Simulation summary

When the reaction O-H* + InCp → O-In* + CpH (InCp = (cyclopentadienyl)indium) at a full inhibitor layer of (dimethylamino)trimethylsilane (bound by SiMe3(NMe2) + H* → SiC3H9* + C2H7N; 2.5 per nm²), less one molecule per cell, on OH-terminated amorphous HfO2 (6.7 OH nm⁻²) (1.19 nm² surface unit cell, gas-phase pressure of 10 Pa) is calculated with transition-state theory on r²SCAN+rVV10 (remark: not checked against measurements; one patch of a glass that a learned potential made; with estimated vibrations), the Arrhenius activation energy for reaction from the adsorbed state (250 °C) is 0.64 eV, the lg(A/s⁻¹) for the forward reaction of the adsorbed reactant, T = 250 °C is 12.7, the log10 of the forward rate constant from the adsorbed state (s⁻¹) at 250 °C is 6.5, the log10(k_rev/s⁻¹) at 250 °C is 8.1, the EA (Arrhenius) for volatile product desorption at 250 °C is 0.39 eV and the log10 of the attempt frequency for desorption of the volatile product in s⁻¹ at 250 °C is 16.0.
We ran transition-state theory on ωB97M-V//r²SCAN+rVV10 on the reaction Mo(MeCp)(CO)2(NO) → Mo(MeCp)(CO)(NO)* + CO (Mo(MeCp)(CO)2(NO) = dicarbonyl(methylcyclopentadienyl)(nitrosyl)molybdenum) at a full inhibitor layer of (dimethylamino)trimethylsilane (bound by SiMe3(NMe2) + H* → SiC3H9* + C2H7N; 2.8 per nm²) on amorphous SiO2 with 4.1 OH per nm² (1.45 nm² cell, gas at 10 Pa) (remark: not checked against measurements; one patch of a glass that a learned potential made; the slab has a lower form; with estimated vibrations) and found that its Arrhenius activation energy for reaction from the adsorbed state (250 °C) is 1.80 eV, its log10 of the forward rate constant from the adsorbed state (s⁻¹) at 250 °C is -5.4, its log10(k_rev/s⁻¹) at 250 °C is 9.1 and its log10 of the fraction of impinging molecules that react at 250 °C is -17.9.